crystal & case & method & result \\
\hline
bare α-Al2O3(0001) & reaction AlMe2(OiPr) → AlMe(OiPr)* + Me* (dissociative adsorption), periodic cell with a 1.37 nm² cross section & r²SCAN+rVV10 & final length of the Al-O bond formed in the reaction 1.88 Å; final length of the C-Al bond formed in the reaction 1.98 Å \\
α-cristobalite SiO$_2$(101) with a single-silanol surface concentration of 4.9 × 10¹⁴ cm⁻² & reaction O-H* + AlH3(NEtMe2) → O-AlH2(NEtMe2)* + H2 (first ligand exchange), periodic cell with a 1.63 nm² cross section & r²SCAN+rVV10 & final length of the Al-O bond formed in the reaction 1.72 Å \\